Computed values

Compound  Symmetry  System  Functional  Calculated band-gap energy [eV]
Ca2MgSe3  P-3m1, No. 164  on the lattice of Ca2MgS3  SCAN+rVV10  2.24
ZnThN2  Pmmn  -  RS-DDH  1.34